{"formula": "gaseous SiF(OEt)", "case": "name: ethoxofluorosilicon", "xc": "CCSD(T)//ωB97X-D3(BJ)", "remark": "not checked against measurements; the ion is at best metastable", "adiabatic electron affinity [eV]": -0.05, "anion vertical detachment energy [eV]": 0.33}
{"formula": "gaseous GaCl(NH3)", "case": "name: amminechlorogallium", "xc": "CCSD(T)//ωB97X-D3(BJ)", "remark": "not checked against measurements; the ion is at best metastable; a dipole-bound anion wouldn't show in this basis", "adiabatic electron affinity (the anion is in loosely held pieces) [eV]": 0.02}
{"formula": "gaseous ZrCl3", "case": "name: zirconium trichloride", "xc": "B2GP-PLYP-D3(BJ)//ωB97X-D3(BJ)", "remark": "not checked against measurements; a ground state's spin is unsure; spin-contaminated", "adiabatic electron affinity [eV]": 1.30, "anion vertical detachment energy [eV]": 1.38}
{"formula": "gaseous NiH", "case": "name: nickel monohydride", "xc": "PBE0-D3(BJ)//ωB97X-D3(BJ)", "remark": "not checked against measurements; a ground state's spin is unsure", "adiabatic electron affinity [eV]": 0.47, "anion vertical detachment energy [eV]": 0.53}
{"formula": "gaseous SiH3(SH)", "case": "name: (sulfanyl)silane", "xc": "r²SCAN-D4//ωB97X-D3(BJ)", "remark": "not checked against measurements; the ion is at best metastable", "adiabatic electron affinity [eV]": -0.33, "anion vertical detachment energy [eV]": 1.25}
{"formula": "gaseous ZrCp(NH2)3", "case": "name: triamido(cyclopentadienyl)zirconium", "xc": "r²SCAN-D4//ωB97X-D3(BJ)", "remark": "not checked against measurements; more diffuse functions might bind the anion more; the ion is at best metastable", "adiabatic electron affinity [eV]": -0.31, "anion vertical detachment energy [eV]": 0.14}
{"formula": "gaseous C8H11 (SMILES [CH]1/C=C\\CC/C=C\\C1)", "xc": "ωB97M-V//ωB97X-D3(BJ)", "remark": "not checked against measurements", "adiabatic electron affinity [eV]": 0.56}
{"formula": "gaseous Hf(OMe)4(OH2)", "case": "name: aquatetramethoxohafnium", "xc": "B2GP-PLYP-D3(BJ)//ωB97X-D3(BJ)", "remark": "not checked against measurements; more diffuse functions might bind the anion more; the ion is at best metastable", "adiabatic electron affinity [eV]": -0.11, "anion vertical detachment energy [eV]": 0.09}
{"formula": "gaseous AsMe2(SMe)", "case": "name: (methanethiolato)dimethylarsine", "xc": "r²SCAN-D4//ωB97X-D3(BJ)", "remark": "not checked against measurements; the ion is at best metastable", "adiabatic electron affinity [eV]": -0.08, "anion vertical detachment energy [eV]": 1.02}
{"formula": "gaseous C2H5Cl", "case": "name: chloroethane", "xc": "ωB97M-V//ωB97X-D3(BJ)", "remark": "not checked against measurements", "adiabatic electron affinity (the anion is in loosely held pieces) [eV]": 0.17}
{"formula": "gaseous Si(CF3)Cl", "case": "name: chloro(trifluoromethyl)silicon", "xc": "B2GP-PLYP-D3(BJ)//ωB97X-D3(BJ)", "adiabatic electron affinity [eV]": 1.75}
{"formula": "gaseous Ge(NMe2)", "case": "name: (dimethylamido)germanium", "xc": "PBE0-D3(BJ)//ωB97X-D3(BJ)", "remark": "not checked against measurements; a ground state's spin is unsure", "adiabatic electron affinity [eV]": 0.38, "anion vertical detachment energy [eV]": 0.65}
{"formula": "gaseous (CF3)2CHOH", "case": "name: hexafluoroisopropanol", "xc": "PBE0-D3(BJ)//ωB97X-D3(BJ)", "remark": "not checked against measurements", "adiabatic electron affinity (the anion is rearranged) [eV]": 0.31, "anion vertical detachment energy (the anion is rearranged) [eV]": 4.39}
{"formula": "gaseous Hf(OtBu)4", "case": "name: tetrakis(tert-butoxo)hafnium", "xc": "r²SCAN-D4//ωB97X-D3(BJ)", "remark": "not checked against measurements; the ion is at best metastable", "adiabatic electron affinity [eV]": -0.52, "anion vertical detachment energy [eV]": 1.64}
{"formula": "gaseous (CH3)2CHNC(CH3)N", "xc": "ωB97M-V//ωB97X-D3(BJ)", "remark": "not checked against measurements", "adiabatic electron affinity [eV]": 1.87}
{"formula": "gaseous BEt2Cl", "case": "name: chlorodiethylborane", "xc": "PBE0-D3(BJ)//ωB97X-D3(BJ)", "remark": "not checked against measurements; the ion is at best metastable", "adiabatic electron affinity [eV]": -0.26, "anion vertical detachment energy [eV]": 0.62}